Computed values

Ba2Pt2Al (C2/c, no. 15) was studied in DFT (r2SCAN), where its CIELAB lightness equals 78, its color coordinate a* equals 1, its CIE b* equals 11 and its chroma in the CIE L*a*b* colour space equals 11.

Within DFT (r2SCAN), Ni2PdZn3 (P4/mmm, no. 123) is found to have a CIELAB lightness of 79, a color coordinate a* of 1, a CIE b* of 10 and a chroma in the CIE L*a*b* colour space of 10.

Sc3Sb2O2 (C2/m) was studied in DFT (r2SCAN), where its CIELAB lightness equals 69, its color coordinate a* equals 0.00, its CIE b* equals -2 and its chroma in the CIE L*a*b* colour space equals 2.

Y6Sb3As2Te (C2/m, no. 12) was studied in r²SCAN+rVV10, where its CIELAB lightness equals 67, its color coordinate a* equals 1, its CIE b* equals 1 and its chroma in the CIE L*a*b* colour space equals 1.

ScHf3N2 (P-3m1, no. 164) was studied in DFT (r2SCAN), where its CIELAB lightness equals 71, its color coordinate a* equals -1, its CIE b* equals 5 and its chroma in the CIE L*a*b* colour space equals 5.

Ca4RhCuZn2 (P-6m2, no. 187) was studied in r²SCAN+rVV10, where its CIELAB lightness equals 82, its color coordinate a* equals 0.00, its CIE b* equals 8 and its chroma in the CIE L*a*b* colour space equals 8.

Au2P2Se6 (C2/m, no. 12) was studied in r²SCAN+rVV10, where its CIELAB lightness equals 60, its color coordinate a* equals -4, its CIE b* equals 2 and its chroma in the CIE L*a*b* colour space equals 5.

Within DFT (r2SCAN), PtBiAs (P2_13, no. 198) is found to have a CIELAB lightness of 81, a color coordinate a* of 0.00, a CIE b* of -1 and a chroma in the CIE L*a*b* colour space of 1.

Within DFT (r2SCAN), SrMg2Zn2Si2 (R-3m) is found to have a CIELAB lightness of 76, a color coordinate a* of -5, a CIE b* of 0.00 and a chroma in the CIE L*a*b* colour space of 5.

Within DFT (r2SCAN), Pd12AlSb3 (P4/mmm, no. 123) is found to have a CIELAB lightness of 84, a color coordinate a* of -1, a CIE b* of 2 and a chroma in the CIE L*a*b* colour space of 2.

BaPd4SbAs2 (P4/mmm, no. 123) was studied in DFT (r2SCAN), where its CIELAB lightness equals 75, its color coordinate a* equals 6, its CIE b* equals 16 and its chroma in the CIE L*a*b* colour space equals 17.

Hf4MnCu (P4/mmm, no. 123) was studied in DFT (r2SCAN), where its CIELAB lightness equals 77, its color coordinate a* equals 3, its CIE b* equals 2 and its chroma in the CIE L*a*b* colour space equals 3.

Ca2IrSi (Amm2) was studied in DFT (r2SCAN), where its CIELAB lightness equals 78, its color coordinate a* equals 3, its CIE b* equals 3 and its chroma in the CIE L*a*b* colour space equals 4.

Nb3CP (Cmcm, no. 63) was studied in DFT (r2SCAN), where its CIELAB lightness equals 78, its color coordinate a* equals 0.00, its CIE b* equals 1 and its chroma in the CIE L*a*b* colour space equals 1.

Within DFT (r2SCAN), NdB2C2 (P4/mbm, no. 127) is found to have a CIELAB lightness of 56, a color coordinate a* of 9, a CIE b* of 2 and a chroma in the CIE L*a*b* colour space of 9.

Rh2Ga (I4/mmm) was studied in DFT (r2SCAN), where its CIELAB lightness equals 84, its color coordinate a* equals -4, its CIE b* equals 8 and its chroma in the CIE L*a*b* colour space equals 9.